DFT results

According to LAK, Ga₃PAs₂ (P6₃mc) (-0.8% equibiaxial strain in (10-10)) has a calculated energy gap of 1.5 eV.
At the GW (G₀W₀@PBE) level, InF3 (Pm-3m) shows a calculated energy gap of 7.2 eV. Experimentally, InF3 (R-3c) has a band gap of 8.2 eV.
At the GW (G₀W₀@PBE) level, Ga6PAs5 (Cm) (-2.25% biaxial strain in the (001) plane) shows a calculated energy gap of 1.3 eV.
At the HSE06@PBE level, Al₂SnO₅ (aluminum tin oxide) (Cmcm) shows a calculated energy gap of 4.9 eV.
At the PBE+D4 level, LaBi intermetallic (Fm-3m) shows a calculated energy gap of 0.0 eV. In experiments on it, the band gap is 0 eV (NaCl type, a metal, no gap).
At the HSE06 level, KBaTiBiO₆ (F-43m) (pressure: 12 GPa) shows a calculated energy gap of 2.4 eV.
At the HSE06@PBE level, Na₂NbNO₆ (R32) (pressure: 10 GPa) shows a calculated energy gap of 2.9 eV.
At the r²SCAN level, GaAlNAs (P3m1) (+2% equibiaxial strain in (0001)) shows a calculated energy gap of 0.0 eV.
According to PW91, NaCuO (sodium copper oxide) (I4/mmm) has a calculated energy gap of 1.2 eV.
According to HSE06, a two-dimensional structure of SnCdSe₂ (tin cadmium selenide) (keeping the SnGeSe₂ lattice) (remark: doubtful: the step to a band edge, which was taken from another method's bands, may not hold here) has a calculated energy gap of 0.3 eV.
According to PBE0@PBE, ordered InGa₀.₅Al₀.₅O₃ (P-6m2) (+0.5% equibiaxial strain in (0001)) has a calculated energy gap of 3.8 eV.
At the PBE0 level, BaAl₂ZrO₆ (barium aluminum zirconium oxide) (R32) shows a calculated energy gap of 5.3 eV.
According to PBE0, cubic SrTiO₃ (+0.75% equibiaxial strain in (111)) has a calculated energy gap of 4.0 eV. As measured, unstrained SrTiO3 (Pm-3m) has a band gap of 3.2 eV (bulk).
At the PBEsol level, Si₆Ge₃CSn₂ (P1) (biaxially strained by +3% in the (010) plane, cell otherwise fixed) shows a calculated energy gap of 0.0 eV.
At the optB86b-vdW level, NbW₂MoTe₈ (niobium tungsten molybdenum telluride) (Pmm2) shows a calculated energy gap of 0.0 eV.
At the r²SCAN level, Ni3Pb2S2 (R-3m) (-2% biaxial strain in the (0001) plane) shows a calculated energy gap of 0.0 eV.